First-principles data

## orthorhombic GaOZr3 [Cmcm, no. 63], (100) surface, 5.2 Å film
GGA-PBEsol results
electronic density of states near the Fermi level (within about 0.2 eV): 0.999 states/eV per atom

## ScRuNiZn [F-43m]
r2SCAN meta-GGA results
electronic density of states near the Fermi level (within about 0.2 eV): 0.627 states/eV per atom
average vF: 4.434 10⁵ m/s

## cubic NbSi [P2_13, no. 198], (001) surface, 10.0 Å film
r2SCAN+rVV10 results
electronic density of states near the Fermi level (within about 0.2 eV): 0.518 states/eV per atom

## SrLaAu3 [Cmcm]
r2SCAN+rVV10 results
electronic density of states near the Fermi level (within about 0.2 eV): 0.508 states/eV per atom

## orthorhombic BaGaIn2 [Amm2, no. 38], (010) surface, 5.0 Å film
HSEsol results
electronic density of states near the Fermi level (within about 0.2 eV): 0.486 states/eV per atom

## monoclinic C5Ta2Ti4 [C2/m, no. 12], (110) surface, 4.4 Å film
r2SCAN meta-GGA results
electronic density of states near the Fermi level (within about 0.2 eV): 0.569 states/eV per atom

## Al5Cu2Ni2Ru, film with its surfaces parallel to the (110) planes, about 8 Å thick (on the ordered crystal's own axes), with In for the outermost Al
optB88-vdW results
electronic density of states near the Fermi level (within about 0.2 eV): 0.478 states/eV per atom

## Sc2Pd2Ag [P4/mbm], (100) surface, 7.3 Å film
SOGGA results
remark: doubtful
electronic density of states near the Fermi level (within about 0.2 eV): 0.941 states/eV per atom

## tetragonal Ga5PtRh4 [P4/mmm, no. 123], (110) surface, 8.3 Å film
GGA-PBEsol results
electronic density of states near the Fermi level (within about 0.2 eV): 0.471 states/eV per atom

## PtPdAgB [R3m], (11-20) surface, 9.2 Å film
HSE06 hybrid DFT results
electronic density of states near the Fermi level (within about 0.2 eV): 0.227 states/eV per atom

## tetragonal C4TaZr4 [I4/m, no. 87]
HISS results
electronic density of states near the Fermi level (within about 0.2 eV): 0.370 states/eV per atom

## Ra2PdO3 [Immm], (100) surface, 7.9 Å film
GGA-PBEsol results
electronic density of states near the Fermi level (within about 0.2 eV): 0.242 states/eV per atom

## monoclinic Ge4La3Pt2 [C2/m, no. 12], (010) surface, 8.7 Å film
r2SCAN+D3(BJ)-ATM results
electronic density of states near the Fermi level (within about 0.2 eV): 0.721 states/eV per atom

## orthorhombic Ge2ScY [Pmc2_1, no. 26], (110) surface, 9.4 Å film
GGA-PBEsol results
electronic density of states near the Fermi level (within about 0.2 eV): 0.488 states/eV per atom

## trigonal PdRh [P3m1, no. 156], (11-20) surface, 5.4 Å film
HSE06 hybrid DFT results
electronic density of states near the Fermi level (within about 0.2 eV): 0.926 states/eV per atom

## ZrTi2VN4 [R-3m]
vdW-DF-cx results
electronic density of states near the Fermi level (within about 0.2 eV): 0.474 states/eV per atom